DD-PBE0 on HSE06 geometries gives a Mg_{Ga}-C_{O} pair in beta-Ga2O3 (charge +2, spin 1/2, on the O site with 3 Ga at a mean 1.91 Å and the Ga site with 6 O at a mean 2.00 Å, about C1 symmetry, nucleus: Ga with 4 O at 1.79 to 1.95 Å, 2.59 Å from the atom with the most spin) (remark: the isotropic part lacks core polarization) an isotropic ⁶⁹Ga hyperfine coupling a of 97.4 MHz and an axial ⁶⁹Ga hyperfine coupling b (A∥ = a + 2b) of 6.11 MHz.
HSE06 hybrid DFT gives In on Ga's site next to Zn on Ga's site in wurtzite GaN (P63mc) (charge 0, spin 1/2, about Cs symmetry, nucleus: Ga with 4 N at 1.93 to 1.96 Å, 5.04 Å from the atom with the most spin, mean of 2 alike) (remark: the isotropic part lacks core polarization) an isotropic ⁶⁹Ga hyperfine coupling a of -16.3 MHz and an axial ⁶⁹Ga hyperfine coupling b (A∥ = a + 2b) of 2.30 MHz.